First-principles data

formula	symmetry	method	result
Ba$_{6}$Ni$_{3}$Sc$_{2}$IrO$_{18}$	R-3m	r2SCAN+U	gain of a spin spiral over the lowest collinear order 4.1 meV per magnetic atom; twist of the spin spiral 210 ° per nm; period of the spin spiral 17 Å; angle from collinear of the spiral's nearest spins that turn 60 °
Fe$_{5}$Ga$_{3}$	I4/mmm	r²SCAN	gain of a spin spiral over the lowest collinear order 0.0 meV per magnetic atom; twist of the spin spiral 0 ° per nm; angle from collinear of the spiral's nearest spins that turn 0.00 °; share of a twist's cost that competing couplings take away 55 %
K$_{3}$CrH$_{7}$	Fmm2	r²SCAN	gain of a spin spiral over the lowest collinear order 0.0 meV per magnetic atom; angle from collinear of the spiral's nearest spins that turn 0.00 °; twist of the spin spiral 0 ° per nm
Mg$_{4}$V$_{3}$O$_{7}$	C2/m	r2SCAN+U	gain of a spin spiral over the lowest collinear order 2.8 meV per magnetic atom; angle from collinear of the spiral's nearest spins that turn 41 °
Ba$_{3}$LaMo$_{3}$O$_{12}$	P-1	r2SCAN+U	gain of a spin spiral over the lowest collinear order 1.1 meV per magnetic atom; period of the spin spiral 22 Å; angle from collinear of the spiral's nearest spins that turn 89 °; twist of the spin spiral 166 ° per nm
ZnMnO$_{2}$	R-3m	r2SCAN+U	gain of a spin spiral over the lowest collinear order 1.2 meV per magnetic atom; period of the spin spiral 10 Å; angle from collinear of the spiral's nearest spins that turn 73 °; twist of the spin spiral 348 ° per nm
Cu$_{3}$SiO$_{4}$	I-42m	r2SCAN+U	gain of a spin spiral over the lowest collinear order 0.2 meV per magnetic atom
CaMg$_{12}$V$_{5}$O$_{18}$	Cm	r2SCAN+U	gain of a spin spiral over the lowest collinear order 6.7 meV per magnetic atom